Simulation summary

formula  space group  system  theory  remark  result
cubic CaNi₃O₄  Pm-3n  S_O, site fraction 1/16  r²SCAN  -  substitution energy E_sub 3.0 eV
Mg2GaSbN4  Pmc21  -  optB88-vdW  doubtful  hole eff. mass (directional harmonic avg.) 1.458 mₑ
Zr2Sn2S3Se5  P3m1  Te substituting for Se (site 2 of 5), 1 in 20  r2SCAN+rVV10  doubtful  lattice parameter c 24.47 Å
BaCuSn3  I4mm  (100) surface, 4.9 Å film  r²SCAN  doubtful  average DOS within approximately ±0.2 eV of the Fermi level 0.705 states/eV per atom
Y3SnTe2  C2/c  Se substituting for Te (site 2 of 2), 1 in 12  r2SCAN+D3(BJ)  -  average DOS within approximately ±0.4 eV of the Fermi level 0.306 states/eV per atom
titanite-type CaGe2O5  C2/c  V substituting for Ge (6-fold site), 1 in 8  GGA-PBEsol  -  calculated E_gap (HOMO-LUMO) 0.388 eV
hexagonal Sc₂SeS  P6₃/mmc  Cl_Se, site fraction 1/8  MS-B86bl  doubtful: it includes the strain energy of another functional's geometry  substitution energy E_sub 1.2 eV
(001) orthorhombic AgAl₃ surface  Pmmn  11.1 Å thick film  r²SCAN  -  calculated electronic band gap 0.0 eV